DFT results

With r2SCAN, we obtain for rhombohedral Zr-Ni-Al compound ZrNi4Al3 (R-3m, no. 166) a 4d-projected local density of states at the Fermi level per eV per zirconium atom of 1.08, a 3d-projected local density of states at the Fermi level per eV per nickel atom of 0.54 and a 3p-projected local density of states at the Fermi level per eV per aluminum atom of 0.27.